Within DFT-r2SCAN, a Mn-on-Hf substitution (Mn<sub>Hf</sub>) in monoclinic hafnia (-2 charge state with 5 unpaired e⁻) is found to have a nearest-neighbor Mn–O distance of 2.08 Å, a radial force constant of the shortest Mn–O pair of 3.9 eV/Å², a 2nd shortest Mn-O interatomic distance around Mn of 2.10 Å, a bond-stretching force constant between manganese and its 2nd closest oxygen atom of 3.1 eV/Å², an interatomic distance r(Mn–O) to the 3rd closest O atom of 2.20 Å and a Mn–O stretching force constant for the 3rd nearest O atom of 1.1 eV/Å².